## B2 MgSc in Pm$\bar{3}$m, -2% uniaxial strain along [110]
r²SCAN results
remark: without LO-TO splitting
maximum zone-center phonon frequency (no LO-TO splitting): 276 cm^-1

## SrSc$_{2}$TiO$_{6}$ in Imm2
MACE-MPA-0+D3(BJ) (machine-learned potential) results
remark: without LO-TO splitting
maximum zone-center phonon frequency (no LO-TO splitting): 705 cm^-1

## Hg$_{6}$SSe$_{2}$Te$_{3}$ in P3m1
PET-OMat-S (machine-learned potential) results
remark: without LO-TO splitting
maximum zone-center phonon frequency (no LO-TO splitting): 229 cm^-1

## HfTi$_{2}$Nb$_{3}$N$_{6}$ in C2/m
GGA-PBEsol results
remark: without LO-TO splitting
maximum zone-center phonon frequency (no LO-TO splitting): 614 cm^-1

## Al$_{2}$NP in P3m1
SevenNet-l3i5 (machine-learned potential) results
remark: without LO-TO splitting
maximum zone-center phonon frequency (no LO-TO splitting): 616 cm^-1

## SbAuNiSn in P3m1
GGA-PBE results
remark: without LO-TO splitting
maximum zone-center phonon frequency (no LO-TO splitting): 196 cm^-1

## HgZn3S4 in Pm, +3% biaxial strain in the (010) plane
r²SCAN results
remark: without LO-TO splitting
maximum zone-center phonon frequency (no LO-TO splitting): 322 cm^-1

## Ga$_{4}$Al$_{2}$NAs$_{5}$ in P3m1
MACE-MPA-0 (machine-learned potential) results
remark: without LO-TO splitting
maximum zone-center phonon frequency (no LO-TO splitting): 524 cm^-1